At the r²SCAN with HSE06 band edges level, an interstitial zinc atom in cubic CaF₂ (remark: a lower state may be missing) shows a zero phonon line (hole capture at charge 0) of 5.91 eV, a relaxation energy (hole capture at charge 0) of 1.82 eV, a mean phonon energy (hole capture at charge 0) of 51 meV, a lower bound on the Huang Rhys factor (hole capture at charge 0) of 35.9, a classical barrier to nonradiative capture (hole capture at charge 0) of 2.29 eV and an emission width at 300 K (hole capture at charge 0) of 0.82 eV. According to r²SCAN with HSE06 band edges, a tungsten-on-lithium substitution in ferroelectric NbLiO₃ in R3c (remark: an unsure finite-size correction) has a zero phonon line (hole capture at charge +4) of 3.35 eV, a relaxation energy (hole capture at charge +4) of 0.99 eV, a mean phonon energy (hole capture at charge +4) of 78 meV, a lower bound on the Huang Rhys factor (hole capture at charge +4) of 12.7, a classical barrier to nonradiative capture (hole capture at charge +4) of 1.39 eV and an emission width at 300 K (hole capture at charge +4) of 0.69 eV. At the DD-RSH-CAM level, a rhodium-on-silicon substitution in β-Si₃N₄ shows a zero phonon line (hole capture at charge -2) of 3.57 eV, a relaxation energy (hole capture at charge -2) of 0.82 eV, a mean phonon energy (hole capture at charge -2) of 101 meV, a lower bound on the Huang Rhys factor (hole capture at charge -2) of 8.1, a classical barrier to nonradiative capture (hole capture at charge -2) of 2.29 eV and an emission peak if radiative (hole capture at charge -2) of 2.75 eV. At the DD-RSH-CAM level, a silicon-on-lithium substitution in ferroelectric TaLiO₃ shows a zero phonon line (hole capture at charge +2) of 5.82 eV, a relaxation energy (hole capture at charge +2) of 0.63 eV, a mean phonon energy (hole capture at charge +2) of 97 meV, a lower bound on the Huang Rhys factor (hole capture at charge +2) of 6.5, a classical barrier to nonradiative capture (hole capture at charge +2) of 10.65 eV and an emission peak if radiative (hole capture at charge +2) of 5.19 eV. At the r²SCAN+rVV10 with HSE06 band edges level, Fe on Al's site in In3AlAs4 in P-43m (an ordered alloy) (remark: this method missed its lab check on levels) shows a zero phonon line (hole capture at charge -1) of 0.84 eV, a relaxation energy (hole capture at charge -1) of 0.07 eV and an emission width at 300 K (hole capture at charge -1) of 0.14 eV. At the HSE06 level, N on O's site in α-Ga2O3 in R-3c (remark: not checked against measurements) shows a zero phonon line (electron capture at charge 0) of 2.44 eV, a relaxation energy (electron capture at charge 0) of 1.36 eV, a mean phonon energy (electron capture at charge 0) of 57 meV, a lower bound on the Huang Rhys factor (electron capture at charge 0) of 23.7, a classical barrier to nonradiative capture (electron capture at charge 0) of 0.21 eV and an emission peak if radiative (electron capture at charge 0) of 1.08 eV. At the r²SCAN with HSE06 band edges level, an arsenic-on-nitrogen substitution in wurtzite GaN shows a zero phonon line (electron capture at charge +1) of 2.41 eV, a relaxation energy (electron capture at charge +1) of 0.39 eV, a mean phonon energy (electron capture at charge +1) of 61 meV, a lower bound on the Huang Rhys factor (electron capture at charge +1) of 6.3, a classical barrier to nonradiative capture (electron capture at charge +1) of 2.63 eV and an emission width at 300 K (electron capture at charge +1) of 0.40 eV. At the DD-RSH-CAM level, an arsenic-on-oxygen substitution in α-Al₂O₃ in R3̄c (remark: this method missed its lab check on levels) shows a zero phonon line (hole capture at charge -1) of 5.86 eV, a relaxation energy (hole capture at charge -1) of 1.16 eV, a mean phonon energy (hole capture at charge -1) of 86 meV, a lower bound on the Huang Rhys factor (hole capture at charge -1) of 13.5, a classical barrier to nonradiative capture (hole capture at charge -1) of 4.74 eV and an emission peak if radiative (hole capture at charge -1) of 4.69 eV. According to r²SCAN with HSE06 band edges, an iron-on-aluminum substitution in monoclinic ordered Sc₀.₁₂₅Al₀.₈₇₅N in Cm (atomically ordered alloy, substitution at the 2a Wyckoff site, 4 neighbouring N atoms, average site–N distance 1.91 Å) (remark: this method missed its lab check on levels) has a zero phonon line (hole capture at charge -1) of 3.52 eV, a relaxation energy (hole capture at charge -1) of 0.61 eV, a mean phonon energy (hole capture at charge -1) of 76 meV, a lower bound on the Huang Rhys factor (hole capture at charge -1) of 8.0, a classical barrier to nonradiative capture (hole capture at charge -1) of 3.46 eV and an emission width at 300 K (hole capture at charge -1) of 0.54 eV. According to r²SCAN+rVV10 with HSE06 band edges, a rhodium-on-indium substitution in ZB InP has a zero phonon line (electron capture at charge +1) of 0.75 eV. At the DD-RSH-CAM level, interstitial B in 4H-SiC in P63mc (remark: a lower state may be missing; this method missed its lab check on levels) shows a zero phonon line (electron capture at charge +2) of 1.77 eV, a relaxation energy (electron capture at charge +2) of 0.45 eV, a mean phonon energy (electron capture at charge +2) of 71 meV, a lower bound on the Huang Rhys factor (electron capture at charge +2) of 6.4, a classical barrier to nonradiative capture (electron capture at charge +2) of 0.96 eV and an emission peak if radiative (electron capture at charge +2) of 1.32 eV. According to DD-RSH-CAM, an interstitial ruthenium atom in rutile TiO₂ (remark: a lower state may be missing; this method missed its lab check on levels) has a zero phonon line (hole capture at charge +3) of 2.17 eV, a relaxation energy (hole capture at charge +3) of 0.87 eV, a mean phonon energy (hole capture at charge +3) of 72 meV, a lower bound on the Huang Rhys factor (hole capture at charge +3) of 12.1, a classical barrier to nonradiative capture (hole capture at charge +3) of 0.49 eV and an emission peak if radiative (hole capture at charge +3) of 1.31 eV. At the DD-RSH-CAM level, vanadium (V, which isn't a vacancy) on Hf's site in HfO2 in Pca21 (remark: this method missed its lab check on levels) shows a zero phonon line (electron capture at charge 0) of 4.45 eV, a relaxation energy (electron capture at charge 0) of 1.69 eV, a mean phonon energy (electron capture at charge 0) of 75 meV, a lower bound on the Huang Rhys factor (electron capture at charge 0) of 22.4, a classical barrier to nonradiative capture (electron capture at charge 0) of 1.13 eV and an emission peak if radiative (electron capture at charge 0) of 2.76 eV. At the HSE06 level, a tin-on-sulfur substitution in 3R-MoS₂ in R3m (site 3a, first coordination shell 3 × Mo, average site–Mo distance 2.40 Å) shows a zero phonon line (electron capture at charge 0) of 0.84 eV, a relaxation energy (electron capture at charge 0) of 0.13 eV, a mean phonon energy (electron capture at charge 0) of 23 meV, a lower bound on the Huang Rhys factor (electron capture at charge 0) of 5.8, a classical barrier to nonradiative capture (electron capture at charge 0) of 0.93 eV and an emission peak if radiative (electron capture at charge 0) of 0.70 eV. At the DD-RSH-CAM level, a chromium-on-hafnium substitution in monoclinic ordered Hf₀.₅Zr₀.₅O₂ in P2₁ (ordered alloy) (remark: this method missed its lab check on levels) shows a zero phonon line (hole capture at charge -2) of 4.74 eV, a relaxation energy (hole capture at charge -2) of 1.57 eV, a mean phonon energy (hole capture at charge -2) of 60 meV, a lower bound on the Huang Rhys factor (hole capture at charge -2) of 26.1, a classical barrier to nonradiative capture (hole capture at charge -2) of 1.61 eV and an emission peak if radiative (hole capture at charge -2) of 3.17 eV. At the HSE06 level, an interstitial carbon atom in monoclinic ordered Ga₀.₁₂₅Al₀.₈₇₅N in Cm (ordered alloy) (remark: a lower state may be missing; this method missed its lab check on levels) shows a zero phonon line (hole capture at charge 0) of 2.83 eV, a relaxation energy (hole capture at charge 0) of 1.20 eV, an emission peak if radiative (hole capture at charge 0) of 1.63 eV and an emission width at 300 K (hole capture at charge 0) of 0.84 eV. At the r²SCAN with HSE06 band edges + a polaron self-interaction correction level, H on O's site in monoclinic ZrO2 in P21/c (on the 4e site with 3 Zr + 1 O neighbours at a mean 2.21 Å) (remark: a charge may not be stable; this method missed its lab check on levels) shows a zero phonon line (hole capture at charge 0) of 4.62 eV, a relaxation energy (hole capture at charge 0) of 0.76 eV, a mean phonon energy (hole capture at charge 0) of 72 meV, a lower bound on the Huang Rhys factor (hole capture at charge 0) of 10.5, a classical barrier to nonradiative capture (hole capture at charge 0) of 4.87 eV and an emission width at 300 K (hole capture at charge 0) of 0.59 eV. According to HSE06, C on O's site in wurtzite BeO in P63mc has a zero phonon line (hole capture at charge -2) of 4.96 eV, a relaxation energy (hole capture at charge -2) of 1.30 eV, a mean phonon energy (hole capture at charge -2) of 118 meV, a lower bound on the Huang Rhys factor (hole capture at charge -2) of 11.0, a classical barrier to nonradiative capture (hole capture at charge -2) of 2.58 eV and an emission peak if radiative (hole capture at charge -2) of 3.66 eV. At the DD-RSH-CAM level, iron at a substitutional site in cubic C in Fd3̄m (remark: this method missed its lab check on levels) shows a zero phonon line (hole capture at charge -1) of 3.95 eV, a relaxation energy (hole capture at charge -1) of 0.35 eV, a mean phonon energy (hole capture at charge -1) of 99 meV, a lower bound on the Huang Rhys factor (hole capture at charge -1) of 3.6, a classical barrier to nonradiative capture (hole capture at charge -1) of 9.16 eV and an emission peak if radiative (hole capture at charge -1) of 3.60 eV. At the r²SCAN+rVV10 with HSE06 band edges level, interstitial Mg in h-BN in P63/mmc (remark: a lower state may be missing; the carriers may be the host's own; an unsure finite-size correction) shows a zero phonon line (hole capture at charge +1) of 3.78 eV, a relaxation energy (hole capture at charge +1) of 1.35 eV, a mean phonon energy (hole capture at charge +1) of 99 meV, a lower bound on the Huang Rhys factor (hole capture at charge +1) of 13.7, a classical barrier to nonradiative capture (hole capture at charge +1) of 1.09 eV and an emission width at 300 K (hole capture at charge +1) of 0.88 eV. According to DD-RSH-CAM, an interstitial nitrogen atom in zinc-blende AlP (remark: a lower state may be missing; this method missed its lab check on levels) has a zero phonon line (hole capture at charge -1) of 1.75 eV, a relaxation energy (hole capture at charge -1) of 0.62 eV, a mean phonon energy (hole capture at charge -1) of 55 meV, a lower bound on the Huang Rhys factor (hole capture at charge -1) of 11.2, a classical barrier to nonradiative capture (hole capture at charge -1) of 0.52 eV and an emission peak if radiative (hole capture at charge -1) of 1.13 eV. At the HSE06 level, Ge on Al's site in AlSb in F-43m (remark: this method missed its lab check on levels) shows a zero phonon line (hole capture at charge 0) of 1.19 eV, a relaxation energy (hole capture at charge 0) of 0.16 eV, a mean phonon energy (hole capture at charge 0) of 29 meV, a lower bound on the Huang Rhys factor (hole capture at charge 0) of 5.4, a classical barrier to nonradiative capture (hole capture at charge 0) of 1.70 eV and an emission peak if radiative (hole capture at charge 0) of 1.03 eV. At the HSE06 level, a gallium-on-tungsten substitution in 2H-WSe₂ in P6₃/mmc (remark: not checked against measurements) shows a zero phonon line (electron capture at charge 0) of 0.96 eV, a relaxation energy (electron capture at charge 0) of 0.07 eV, an emission peak if radiative (electron capture at charge 0) of 0.89 eV and an emission width at 300 K (electron capture at charge 0) of 0.14 eV. According to r²SCAN+rVV10 with HSE06 band edges, an interstitial nickel atom in wurtzite CdSe in P6₃mc (remark: a lower state may be missing; a charge may not be stable) has a zero phonon line (electron capture at charge +2) of 1.39 eV. At the DD-RSH-CAM level, an interstitial phosphorus atom in monoclinic B₄C in Cm (remark: a lower state may be missing; this method missed its lab check on levels) shows a zero phonon line (hole capture at charge -1) of 2.04 eV, a relaxation energy (hole capture at charge -1) of 0.21 eV, a mean phonon energy (hole capture at charge -1) of 104 meV, a lower bound on the Huang Rhys factor (hole capture at charge -1) of 2.0, a classical barrier to nonradiative capture (hole capture at charge -1) of 3.95 eV and an emission peak if radiative (hole capture at charge -1) of 1.83 eV. According to DD-RSH-CAM, an yttrium-on-silicon substitution in sinoite (Si₂ON₂) (remark: this method missed its lab check on levels) has a zero phonon line (electron capture at charge 0) of 5.98 eV, a relaxation energy (electron capture at charge 0) of 1.49 eV, a mean phonon energy (electron capture at charge 0) of 82 meV, a classical barrier to nonradiative capture (electron capture at charge 0) of 3.40 eV, an emission peak if radiative (electron capture at charge 0) of 4.50 eV and an emission width at 300 K (electron capture at charge 0) of 0.86 eV. At the r²SCAN with HSE06 band edges + a polaron self-interaction correction level, an erbium-on-indium substitution in monoclinic ordered In₀.₁₂₅Al₀.₈₇₅N in Cm (ordered alloy) shows a zero phonon line (electron capture at charge +1) of 4.00 eV, a relaxation energy (electron capture at charge +1) of 0.64 eV, a mean phonon energy (electron capture at charge +1) of 69 meV, a lower bound on the Huang Rhys factor (electron capture at charge +1) of 9.2, a classical barrier to nonradiative capture (electron capture at charge +1) of 4.43 eV and an emission width at 300 K (electron capture at charge +1) of 0.53 eV. According to DD-RSH-CAM, a carbon-on-cadmium substitution in hexagonal CdS has a zero phonon line (electron capture at charge +2) of 1.43 eV, a relaxation energy (electron capture at charge +2) of 0.48 eV, a mean phonon energy (electron capture at charge +2) of 29 meV, a lower bound on the Huang Rhys factor (electron capture at charge +2) of 16.6, a classical barrier to nonradiative capture (electron capture at charge +2) of 0.47 eV and an emission peak if radiative (electron capture at charge +2) of 0.95 eV. According to DD-RSH-CAM, a lead-on-zinc substitution in wurtzite ZnO in P6₃mc has a zero phonon line (hole capture at charge +1) of 2.14 eV, a relaxation energy (hole capture at charge +1) of 0.98 eV, a mean phonon energy (hole capture at charge +1) of 64 meV, a lower bound on the Huang Rhys factor (hole capture at charge +1) of 15.4, a classical barrier to nonradiative capture (hole capture at charge +1) of 0.34 eV and an emission peak if radiative (hole capture at charge +1) of 1.16 eV. At the r²SCAN with HSE06 band edges level, an antimony-on-gallium substitution in zinc-blende GaAs in F4̄3m shows a zero phonon line (electron capture at charge +2) of 0.70 eV. At the HSE06 level, a molybdenum-on-aluminum substitution in alpha-AlF₃ shows a zero phonon line (electron capture at charge +1) of 6.04 eV, a relaxation energy (electron capture at charge +1) of 1.52 eV, a mean phonon energy (electron capture at charge +1) of 88 meV, a lower bound on the Huang Rhys factor (electron capture at charge +1) of 17.3, a classical barrier to nonradiative capture (electron capture at charge +1) of 3.36 eV and an emission peak if radiative (electron capture at charge +1) of 4.52 eV. According to HSE06, an indium-on-silicon substitution in orthorhombic Si₂CN₄ in Aea2 (remark: not checked against measurements) has a zero phonon line (electron capture at charge 0) of 5.14 eV, a relaxation energy (electron capture at charge 0) of 0.97 eV, a mean phonon energy (electron capture at charge 0) of 101 meV, a lower bound on the Huang Rhys factor (electron capture at charge 0) of 9.6, a classical barrier to nonradiative capture (electron capture at charge 0) of 4.51 eV and an emission peak if radiative (electron capture at charge 0) of 4.17 eV.